Task: estimate the PBEsol+DMFT result for rutile VO2 (+3.6% [110]/[001] shear strain).
Answer: maximum PM-phase persistent d-shell moment 0.723 Bohr magnetons, max. d-shell μ_inst 1.604 Bohr magnetons and quasiparticle mass enhancement 2.057

Q: What does HSE06 give for YSc2GaN4 (P1) (P1 order with 50% unlike pairs)?
A: The energy relative to the Cm ordering with 54% unlike pairs is 11.47 meV atom⁻¹.

Task: estimate the GW (G0W0@r2SCAN) result for CdSiP2 (I-42d, #122) (-2.4% [110] uniaxial strain).
Answer: theoretical smallest valence-to-conduction band gap at the same k-point 2.117 eV
As measured, unstrained CdSiP2 (chalcopyrite, I-42d) has a smallest direct gap of 2.75 eV (300 K, A, B, C transitions unresolved, electroreflectance).

Q: What does r2SCAN+rVV10 give for Zr2MnZn (P4/mmm, #123) (P = 5 GPa)?
A: The electronic density of states near the Fermi level (within about 0.2 eV) is 0.712 states/eV per atom and the average Fermi velocity is 3.532 10⁵ m/s.

Q: What does PBEsol give for Ag4CuAuBi2Te8 (I-4m2, #119)?
A: The volume per atom is 27.1 Å^3/atom.

Q: What does r2SCAN+rVV10 give for TiV3C3 (R3m) (+1.5% biaxial strain in the (0001) plane)?
A: The theoretical band gap is 0.00 eV.

Task: estimate the r2SCAN result for BaAgCl6 (R-3m, #166).
Answer: volume per atom 26.1 Å^3/atom

Task: estimate the HSE06 result for La2Pd3PtAgGa3 (Cm) (-3% biaxial strain in the (001) plane).
Answer: electronic density of states near the Fermi level (within about 0.4 eV) 0.359 states/eV per atom